Simulation summary

PBEsol predicts that MnPt2Al4 in R-3m, rhombohedral has a ΔH_f of -0.8 eV per atom. PET-OMat-S (machine-learned potential) gives La3Li3Sb4 in I-43d a longitudinal wave velocity of the polycrystalline aggregate of 3.820 km/s, an aggregate shear-wave velocity V_S of 2.259 km/s and a Debye temperature from elastic wave velocities of 253.9 K. HSE06@PBE predicts that GeSi5 in P-3m1, trigonal (-1% strain applied along the [0001] axis) has a calculated band gap of 0.9 eV. HISS predicts that Sc4SnSe3 in Cmmm, orthorhombic has a density of electronic states g(E) within roughly 0.2 eV on either side of the Fermi level of 0.292 states/eV per atom, a Voigt–Reuss–Hill shear modulus of 51.85 GPa, a VRH-averaged elastic modulus E of 128.6 GPa, a Poisson's ratio ν_H in the Hill approximation of 0.240, a longitudinal wave velocity of the polycrystalline aggregate of 5.407 km/s and an aggregate shear-wave velocity V_S of 3.164 km/s. r2SCAN gives C2H6N4Se2 in P21/c (+1% biaxial strain in the (001) plane) a harmonic average of the effective mass of holes over crystal directions of 1.383 m₀. HSE06 predicts that FePdP in P4/nmm has a calculated band gap of 0.0 eV. PET-OMat-S+D3(BJ) (machine-learned potential) gives BeZnTe2 in P-4m2 a volume per atom of 25 Å³ per atom. WC predicts that Zr2HgGa in P4/mmm, tetragonal has a calculated band gap of 0.0 eV.